Calculated properties

Task: estimate the HSE06 hybrid DFT result for a (11-20) slab of Ba2NH (P-3m1) (7.7 Å film).
Answer: calculated direct band gap 0.966 eV

Q: What does DFT (PBEsol) give for Ag2CuSnSe4 (I-42m)?
A: The DOS within ~0.4 eV of EF is 0.465 states/eV per atom.

Q: What does r2SCAN meta-GGA give for a (101) slab of Fe8N (I4/mmm) (8.3 Å film)?
A: The E_vac − EF is 4.7 eV.

Task: estimate the DFT (PBEsol) result for C_{B} in BaPt4B4 (I4/m) (1 in 12).
Answer: DOS within ~0.4 eV of EF 0.243 states/eV per atom

Q: What does HSEsol+SOC give for a sheet of In4Se3S (remark: doubtful)?
A: The VBM depth below vacuum is 6.6 eV.

Task: estimate the AM05 result for a (11-20) slab of YCuSe2 (P3m1) (6.1 Å film).
Answer: conduction band minimum below the vacuum level 3.4 eV

Task: estimate the HSE06 hybrid DFT result for a (110) slab of La2NSeF (C2/m) (11.4 Å film).
Answer: calculated VBM–CBM gap 3.0 eV

Task: estimate the MACE-MPA-0 (machine-learned potential) result for a neutral S vacancy (site 4 of 6) in TaW2S6 (Cm) (27-atom cell, from the pure elements) (remark: doubtful: it includes the strain energy of another functional's geometry).
Answer: E_f 2.7 eV

Task: estimate the DFT (PBEsol) result for Au2Cu13 (P-1).
Answer: ΘD (elastic) 302.4 K

Q: What does DFT-LDA give for the (110) surface of Ti5Mo (P-1) (5.3 Å film)?
A: The DOS within ~0.2 eV of EF is 1.443 states/eV per atom.

Task: estimate the r2SCAN+D3(BJ)-ATM result for neutral V_{Mg} in MgZn2S2Te (P3m1) (54-atom cell, from the pure elements).
Answer: E_f 4.5 eV

Task: estimate the HSE06 hybrid DFT result for neutral V_{Se} (site 6 of 8) in ordered Hg0.5Zn0.5Se (P3m1) (48-atom cell).
Answer: calculated largest gap near EF 0.335 eV and calculated HOMO-LUMO gap 0.335 eV

Q: What does r2SCAN+D3(BJ)-ATM give for a (10-10) slab of Y2CuAl3 (P6_3/mmc) (14.3 Å film)?
A: The DOS within ~0.2 eV of EF is 0.642 states/eV per atom.

Task: estimate the HSE06 hybrid DFT result for a (110) slab of TaRu5Si4 (P4/mmm) (6.2 Å film).
Answer: calculated VBM–CBM gap 0.0 eV

Task: estimate the r2SCAN+rVV10 result for neutral Al_{Ti} in Ti2AlC (R-3m) (28-atom cell).
Answer: DOS within ~0.4 eV of EF 0.398 states/eV per atom

Task: estimate the HSE06 hybrid DFT result for Sn_{Ga} in InGa2Al2P5 (I-4m2) (1 in 6).
Answer: substitution energy 2.1 eV

Q: What does SevenNet-0 (machine-learned potential) give for a (100) slab of K2CdGeO4 (I-4) (8.8 Å film)?
A: The surface energy σ is 0.5 J/m2.

Task: estimate the HSEsol result for Rh8Al7Sb (Cmmm) (middle pair).
Answer: DOS within ~0.4 eV of EF 0.216 states/eV per atom

Task: estimate the r2SCAN meta-GGA result for a (110) slab of Cu7Al3 (C2/m) (14.3 Å film) (remark: doubtful: the cells may differ in a second way, such as a distortion that only some of them made, so their differences needn't come from the stated change).
Answer: E_vac − EF 4.6 eV

Task: estimate the r2SCAN+rVV10 result for Bi substituting for Pb in K2PbO3 (Cmc21) (1 in 6).
Answer: substitution energy 0.1 eV

Task: estimate the EAM (force field) result for TaCu2 (P6/mmm).
Answer: K0 138 GPa

Q: What does r2SCAN meta-GGA give for neutral Ga_{Li} (site 1 of 2) in Li2InGaSe4 (I-4) (40-atom cell)?
A: The average outward displacement of the defect's nearest neighbors is 0.275 Å and the maximum host-atom displacement is 0.287 Å.

Task: estimate the r2SCAN meta-GGA result for SnSiGe2C (Cm).
Answer: DOS within ~0.4 eV of EF 0.123 states/eV per atom and energy relative to the composition-weighted average of SnSi3C and SnGe3C in their Cm forms 39.08 meV atom⁻¹

Q: What does PBEsol+D3 give for the (010) surface of Ga3N2P (Cmc21) (8.8 Å film)?
A: The conduction band minimum below the vacuum level is 3.8 eV.

Task: estimate the r2SCAN meta-GGA result for a (101) slab of Hf3RuCu2 (P4/mmm) (9.1 Å film).
Answer: surface energy σ 2.3 J/m2

Task: estimate the r2SCAN meta-GGA result for LaPd5Ag2 (C2/m).
Answer: cell parameter a 5.961 Å, unit-cell parameter b 5.960 Å and c lattice constant 8.347 Å

Q: What does r2SCAN-L give for neutral V_{Au} (site 3 of 3) in Au5Ag (P4/mmm) (24-atom cell)?
A: The DOS within ~0.4 eV of EF is 0.292 states/eV per atom.

Task: estimate the r2SCAN+rVV10 result for WAlO4 (Cmmm).
Answer: calculated VBM–CBM gap 0.0 eV

Task: estimate the DFT (PBEsol) result for Fe_{Sn} in SnS2 (I4_1/amd) (1 in 8).
Answer: substitution energy 0.7 eV

Q: What does r2SCAN meta-GGA give for a (001) slab of CaAlF6 (Fm-3m) (4.0 Å film)?
A: The DOS within ~0.2 eV of EF is 1.611 states/eV per atom.

Task: estimate the DFT (PBEsol) result for Zr4CuAu3AlGa3 (R3m).
Answer: shear modulus (VRH average) 54.83 GPa, Young's modulus E in the Hill approximation 143.8 GPa, highest phonon frequency at q = 0 for the cell used in the calculation 298.8 cm^-1, energy relative to the composition-weighted average of Zr4Au4AlGa3 and Zr4Cu4AlGa3 in their P-43m forms 9.663 meV atom⁻¹, Voigt-Reuss-Hill Poisson ratio ν_VRH 0.312 and longitudinal wave velocity of the polycrystalline aggregate 4.741 km s⁻¹

Q: What does PET-OMat-S (machine-learned potential) give for the (100) surface of CaRu2As2 (I4/mmm) (6.2 Å film)?
A: The surface energy σ is 1.4 J/m2.